Simulation summary

According to DD-PBE0, As incorporated on the B sublattice in cubic boron nitride (1 of 27 replaced) has a computed widest band gap in the vicinity of the Fermi level of 4.207 eV. Experiment gives undoped BN (zincblende, F-43m) a band gap of 6.4 eV (300 K).
According to rMS-RPBEl, the (0001) face of rhombohedral V4Mo3 [R-3m] (12.4 Å thick film) (remark: doubtful: it includes the strain energy of another functional's geometry) has a surface formation energy of 3.13 J/m².
At the PBEsol level, NaBe4P3 [C2/m] shows a computed energy gap of 0.52 eV.
According to HSEsol, the (101) face of tetragonal CuHfP2 [P4/nmm] (9.9 Å thick film) (remark: doubtful: it includes the strain energy of another functional's geometry) has a surface formation energy of 1.55 J/m².